(101̄2) trigonal Sc₃Pt₂AuSnSb₂ surface (P3m1) by r2SCAN (remark: may be polar) → surface energy σ 1.44 J/m2
(112̄3) rhombohedral NaSnBr₃ surface (R3c) by r²SCAN+rVV10 → surface energy σ 0.23 J/m2
monoclinic (NO)(B₂F₇) (P2₁), (021)-oriented surface by r²SCAN+rVV10 → surface energy σ 0.16 J/m2
(010) monoclinic ScVO₄ surface (P2/c) by r2SCAN → surface energy σ 0.30 J/m2
(110) orthorhombic Ga₂Se₃ surface (Imm2) by r²SCAN+rVV10 → surface energy σ 0.50 J/m2
(116) chalcopyrite CdSiSb₂ surface by r2SCAN → surface energy σ 0.53 J/m2
(011̄8) rhombohedral Ge₂TeI₂ surface (R3̄m) by r2SCAN → surface energy σ 0.08 J/m2
(101̄0) trigonal Cu₂AuVSe₄ surface (P3₁) by r2SCAN (remark: may be polar) → surface energy σ 0.51 J/m2
MgSn6Ge7Te14 (R3), (01-12) surface by r²SCAN+rVV10 → surface energy σ 0.41 J/m2
Li5Al4 (P-3m1), (0001) surface by r2SCAN → surface energy σ 0.65 J/m2
orthorhombic ZnSnN2 (Pna21), (110) surface by r2SCAN (remark: may be polar) → surface energy σ 1.60 J/m2
(201) tetragonal In₂Te surface (P4/nmm) by r²SCAN+rVV10 (remark: perhaps lowered by a distortion) → surface energy σ 0.38 J/m2